At the r2SCAN level, a neutral V_Sr center in Sn2NiSrGe (No. 107) (25-atom supercell, referenced to the pure elements) shows an energy of formation of 3.0 eV. According to LDA, InNiCoHf (No. 216) has a density of states within about 0.4 eV of the Fermi energy of 0.778 states/eV per atom, an electron spin polarization in an energy window around EF of -6.24 % and a maximum spin magnetic moment on a single atom of 0.363 μ_B. According to r2SCAN, FeCrTa2 (No. 225) has a density of states within about 0.4 eV of the Fermi energy of 0.535 states/eV per atom. At the HSE06+D3(BJ) level, Br substituting for Te (site 1 of 3) in a sheet of Pt4S2Se3Te3 (1 in 6) shows a calculated energy of the lowest unoccupied state relative to the highest occupied state of 0.000 eV. According to HSE06, a neutral Mn vacancy in MnAu5Zn2 (Pbam) (32-atom cell) has a density of states within about 0.4 eV of the Fermi energy of 0.252 states/eV per atom, an electron spin polarization in an energy window around EF of -4.46 %, a net spin magnetic moment per cell of 13.69 μ_B and a maximum spin magnetic moment on a single atom of 4.467 μ_B. At the DD-PBE0 level, a neutral Zn_Cd center in ordered Cd0.4Zn0.6S0.2Se0.8 (No. 5) (supercell size: 40 atoms) shows a calculated largest gap near EF of 2.122 eV and a calculated energy of the lowest unoccupied state relative to the highest occupied state of 2.122 eV. At the r2SCAN level, Nb3Ag2 (I4/mmm) shows a calculated E_gap of 0.0 eV. According to HSE06, a (10-11)-oriented surface of AlB2-type YSi2 (15.7 Å thin film) has a density of states within about 0.2 eV of the Fermi energy of 0.446 states/eV per atom. According to mBEEF, CdAl2Ag3Ba3Ge6 (No. 22) (remark: doubtful: it includes the strain energy of another functional's geometry) has a formation enthalpy of -0.4 eV per atom. According to HSE06, a (10-10)-oriented surface of TlHf2C MAX phase (5.7 Å thin film) (remark: doubtful: it includes the strain energy of another functional's geometry) has a surface energy of 2.2 J/m^2. At the rev-vdW-DF2 level, a neutral V_Ba center in Ga5Ba6O (No. 167) (24-atom supercell, referenced to the pure elements) shows an energy of formation of 1.3 eV. At the AM05 level, a neutral V_Mg center in ordered Mg0.5Zn0.5Ga3 (No. 123) (supercell size: 32 atoms) shows a density of states within about 0.4 eV of the Fermi energy of 0.364 states/eV per atom. According to WC, ordered KTa0.5Nb0.5O3 (No. 107) has a formation enthalpy of -2.7 eV per atom. According to PBEsol, a (010)-oriented surface of W2TaTi (No. 44) (4.5 Å thin film) has a surface energy of 2.9 J/m^2. According to r2SCAN+SOC, a (101)-oriented surface of PdHf2H2 (No. 139) (6.1 Å thin film) has an electron work function of 3.5 eV. According to MVS, Mg2Ga2AlVS6Se2 (Cm) (remark: doubtful) has a hole conductivity effective mass (directional harmonic mean) of 4.454 m_e. According to PBEsol, the (10-10) surface of FeB2 (P63/mmc) (9.6 Å film) has an average nearest-neighbor distance of 1.831 angstrom, a distance between the top and bottom atomic planes of the slab of 7.748 angstrom and a closest atom–atom distance of 1.700 angstrom. At the r2SCAN level, Ag3PdSc4 (No. 123) shows a density of states within about 0.2 eV of the Fermi energy of 0.724 states/eV per atom. According to optPBE-vdW, ordered MoAs0.5P0.5 (No. 26) has a formation enthalpy of -0.3 eV per atom. According to r2SCAN, a neutral V_Ni center in NiRhCa2Ge2 (No. 115) (24-atom supercell, referenced to the pure elements) has an energy of formation of 0.7 eV. Experiment gives Sb2Se3 (orthorhombic, Pnma) a formation enthalpy of -127 kJ/mol. At the SOGGA level, Sb2Se3 (No. 11) (remark: doubtful: it includes the strain energy of another functional's geometry) shows a formation enthalpy of -0.2 eV per atom. According to r2SCAN, LaGaGe (P3m1) has a calculated energy of the lowest unoccupied state relative to the highest occupied state of 0.000 eV. At the LDA level, a (010) slab of CaO3 (t ≈ 9 Å, outermost O atoms replaced with S) shows an EA of 4.2 eV. According to PBEsol, a Pd_Ag center (site 1 of 2) in AgBa2 (No. 157) (1/9 substitution) has a substitution energy of -0.8 eV.